First-principles data

Compound & Symmetry & Method & Formation enthalpy [eV per atom] \\
\hline
Ti$_{2}$Cr$_{3}$Mo & R-3m & MACE-MPA-0 (machine-learned potential) & 0.0 \\